First-principles data

formula  symmetry  system  method  remark  result
NH2 adsorbed on the MeCp-precovered Ir(211) surface (1.6 MeCp/nm²)  -  in-plane cell area 1.82 nm²  rev-vdW-DF2  this method missed its lab check on clean surfaces; the clean surface's cell may differ in width  change in adsorption energy from the clean surface (positive if weaker) 0.18 eV
aqueous-phase reaction of H2O with Si(SiH3)(OH)2-SiH3 (Si cluster model) that breaks the Si-Si bond  -  extra explicit H2O: 6, medium: pure water, path: associative, not the lowest found  PBE0-D3(BJ)/SMD//B3LYP-D4  this method missed its lab check  Gibbs energy barrier at 25 °C (largest rise from the reactants or any minimum reached first) 78.8 kJ/mol
the gas-phase ligand exchange GaH2F + SiH4 → GaH3 + SiH3F  -  -  transition-state theory with Eckart tunneling on PW6B95-D3(BJ)//ωB97X-D3(BJ)  not checked against measurements  log10 of the rate constant in cm³ molecule⁻¹ s⁻¹ (100 °C, high-pressure limit) -15.8; log10 of the rate constant in cm³ molecule⁻¹ s⁻¹ (200 °C, high-pressure limit) -15.2; log10 of the rate constant in cm³ molecule⁻¹ s⁻¹ (300 °C, high-pressure limit) -14.7; log10 of the rate constant in cm³ molecule⁻¹ s⁻¹ (400 °C, high-pressure limit) -14.3
B on Si's site with added H near the interface of Si4O5N2 on Si(001)  -  1.1 Å into the Si from interface 1  DFT-HSE06  one site in one model  net spin moment (charge state +2) 0.00 μB
wurtzite ZnO  P63mc  Na on Zn's site next to a vacancy of O, net spin 1 μB at charge 0 and 0 μB at charge -1  DD-r²SCAN  one charge is never the lowest (negative U); such barriers missed their lab check, and real ones can be far lower  classical capture barrier from the configuration-coordinate curves (electron capture at charge 0) 0.02 eV; Marcus capture barrier (electron capture at charge 0) 0.02 eV; Marcus capture barrier (hole capture at charge -1) 0.42 eV
S vacancy near the interface of a-SiO2 on ML MoS2  -  1.5 Å into the monolayer MoS2 from interface 2, total charge +1, reaction: H in the S vacancy → the vacancy + H on a nearby anion  r²SCAN+rVV10 + transition-state theory with a kT/h prefactor  one path at one site in one model; may include a change elsewhere in the stack; not checked against measurements  log10 of the zero-point-corrected forward rate per second (at 125 °C) -8.4; log10 of the zero-point-corrected forward rate per second (at 400 °C) 0.5; log10 of the zero-point-corrected reverse rate per second (at 125 °C) 1.8; log10 of the zero-point-corrected reverse rate per second (at 400 °C) 6.5
MgO (magnesia)  Fm-3m, #225  Hg incorporated on the Mg sublattice, total spin moment of 2 μB in the +2 charge state and 1 μB in the +1 charge state  DD-r²SCAN  such barriers missed their lab check, and real ones can be far lower  classical capture barrier from the configuration-coordinate curves (hole capture at charge +1) 0.04 eV; Marcus capture barrier (hole capture at charge +1) 0.02 eV
HfZrO4  Pc  La on Zr's site next to a vacancy of O, polar orthorhombic phase, Hf and Zr in alternate (001) planes, charge 0, spin 1/2, on the O site with 1 Hf and 2 Zr at a mean 2.11 Å, about C1 symmetry, nucleus: O with 2 Zr at 2.05 to 2.28 Å and 2 Hf at 2.13 to 2.25 Å, 5.48 Å from the atom with the most spin  DD-PBE0 on HSE06 geometries  -  isotropic ¹⁷O hyperfine coupling a -9.33 MHz; axial ¹⁷O hyperfine coupling b (A∥ = a + 2b) -1.69 MHz; quadrupole coupling eQVzz/h of ¹⁷O -1.08 MHz; net spin on the atom (in its Voronoi cell) 0.011 electrons
hydroxyl-covered monoclinic HfO2(001) with a bridging OH density of 7.6 × 10¹⁴ cm⁻²  -  F atom (bonded to Mo; F-Mo 1.84 Å; one of 2 alike) of intact adsorbed MoF6, θ = 0.95 nm⁻²  HSE06 ΔSCF on r²SCAN+rVV10 geometries  its lab check passed, but had no case like this; at best metastable, as a reacted form is lower; less sure, as electrons probably drifted into a level that the hole pulls down  core-level F 1s binding energy (from the vacuum level of the adsorbate-free surface, calibrated to one measured line) 690.34 eV
InSb (F-43m) with S on 1.56% of the Sb sites (2.3×10²⁰ cm⁻³)  -  periodic array of neutral dopants, at the undoped r2SCAN+rVV10 lattice, no spin-orbit coupling  LAK on r²SCAN geometries  not checked against measurements  shift of the valence band edge on doping (aligned at the host's cores) -0.031 eV; spectral weight kept by the valence band edge 97 %; share of the valence band edge on S 0.3 %; shift of the conduction band edge on doping (aligned at the host's cores) -0.144 eV; spectral weight kept by the conduction band edge 85 %; share of the conduction band edge on S 1.7 %
In-Ga-O in the amorphous phase (In:Ga at. ratio 1:2)  -  In atom (bonded to 5 O; 3.45 Å from the defect) at an O vacancy (charge 0; the missing O was bonded to 2 In and 2 Ga; nearest metals In at 1.8 Å, Ga at 2.1 Å, Ga at 2.1 Å, In at 2.6 Å and Ga at 3.3 Å)  HSE06 on r²SCAN geometries  such values missed their lab check, which had only other elements; a learned potential made the glass  quadrupole coupling C_Q of ¹¹⁵In 242 MHz
the reaction Si2H6* → SiH3SiH2* + H* on Mo(110) precovered with 7.1 F per nm²  -  1.12 nm² cell  optB88-vdW//rev-vdW-DF2  the same calculation in rev-vdW-DF2 missed its lab check on clean surfaces' barriers; the layer rearranges into a higher form than its reference, and a lower one may exist; an adsorbate has partly split; an adsorbed state may be short-lived; it may split as it lands  activation barrier from the adsorbed reactant 0.18 eV
first intermediate (IM1) in the aqueous reaction of the HF2⁻ ion with SiF3-N(SiH3)2 (silicon nitride cluster model, Si-N cleavage)  -  6 further explicit waters, etchant at 1 mol/L, associative path; at this point: adduct  ωB97M-V/SMD//B3LYP-D4  -  Si-N Wiberg bond order (bond to the leaving group) 0.74; intrinsic atomic orbital charge on the central Si 1.99 e; intrinsic atomic orbital charge on the leaving N -1.34 e
wurtzite aluminium nitride  P63mc, #186  pair made of Ca incorporated on the Al sublattice and Li incorporated on the Al sublattice, most stable geometry for each charge state  DFT-HSE06  not checked against measurements  relaxation volume (charge 0) 13.9 Å³; slope of the formation energy with tensile biaxial strain in the (001) plane (charge 0) -246 meV/%; slope of the formation energy with tensile strain under uniaxial stress along [100] (charge 0, minimum over orientations) -157 meV/%; slope of the formation energy with tensile strain under uniaxial stress along [100] (charge 0, maximum over orientations) 34 meV/%
aqueous Si-O scission with H3PO4 as the etching species (Si(OSiH3)F2-OSiH3 cluster for SiO2)  -  microsolvated by 4 extra waters, 1 mol/L etchant, associative route  ωB97M-V/SMD//B3LYP-D4  this method missed its lab check  electronic energy of the product complex relative to the separated reactants -18.7 kJ/mol
low-cristobalite SiO2 (101) facet terminated by single silanols at 4.9/nm²  -  C atom (in C4H10O2Sb; bonded to 3 H and C; one of 2 alike) of the adsorbed product of the step O-H* + Sb(OEt)3 → O-Sb(OEt)2* + EtOH, θ = 0.61 nm⁻²  r²SCAN ΔSCF on r²SCAN+rVV10 geometries  not checked against measurements; the product may have lower forms; less sure, as electrons probably drifted into a level that the hole pulls down  core-level C 1s binding-energy shift (relative to C bonded to 3 H and C in gaseous Sb(OEt)3) -0.41 eV; final-state (screening) part of the C 1s shift (relative to C bonded to 3 H and C in gaseous Sb(OEt)3) -0.57 eV